Hf2V7C6 (P1) (on the lattice of Hf2Nb7C6) was studied in DFT-PBEsol, where its average DOS within approximately ±0.4 eV of the Fermi level equals 0.692 states/eV per atom.
Within N12, orthorhombic In3Al2Sb2As3 (Imm2) ((010) in-plane biaxial strain of +3%) is found to have an atomic volume of 29 A^3/atom.
orthorhombic Ta7In (Cmmm) (at 6 gigapascals) was studied in BLYP, where its average DOS within approximately ±0.2 eV of the Fermi level equals 0.769 states/eV per atom.
Within DFT-r2SCAN, tetragonal NaAu3ZrTe4 (P-42m) is found to have a calculated band gap of 0.9 eV.
Within DFT-r2SCAN, monoclinic K4NaLiB2P4 (Cm) is found to have a strong optical absorption onset E_onset at 10 μm⁻¹ of 2.656 eV, a reflectance (589 nm) of 20.34 %, a n at 589 nm of 2.643, an extinction coefficient κ (λ = 589 nm) of 0.000, a n at 193 nm of 1.721 and an extinction coefficient κ (λ = 193 nm) of 1.196.
orthorhombic Co3Zn (Imm2) (cell parameters taken from Rh3Zn) was studied in DFT-r2SCAN, where its average DOS within approximately ±0.2 eV of the Fermi level equals 0.916 states/eV per atom, its mean magnitude of the group velocity on the Fermi surface equals 2.572 10⁵ m/s, its spin polarization near the Fermi level equals -70.18 % and its max. atomic spin moment ms equals 1.980 Bohr magnetons.
monoclinic V2Nb2S5Se3 (Pm) (NM calculation) was studied in SOGGA11, where its average DOS within approximately ±0.4 eV of the Fermi level equals 0.618 states/eV per atom.
Sr4BiBr5 (C2/m) was studied in BLYP, where its effective mass of electrons equals 0.29 m₀.
Within DFT-HSE06, monoclinic Ca2BiNbO6 (C2/m) (-3% uniaxial deformation along [010]) is found to have a calculated band gap of 3.0 eV.
Within DFT-HSE06, trigonal ZnSnCl6 (P312) is found to have a calculated direct band gap of 2.582 eV.
Within DFT-HSE06, orthorhombic bismuth indate (BiInO3) (Pna21) (+2.25% (100) biaxial strain, out-of-plane dimension fixed) is found to have a strong optical absorption onset E_onset at 10 μm⁻¹ of 4.304 eV, a reflectance (589 nm) of 15.56 %, a n at 589 nm of 2.303, an extinction coefficient κ (λ = 589 nm) of 0.000, a n at 193 nm of 2.220 and an extinction coefficient κ (λ = 193 nm) of 1.380.
Within DFT-PBEsol, an atomically thin sheet of titanium disulfide (TiS2) (in-plane εxx = εyy = +2%) is found to have an EA of 5.7 eV.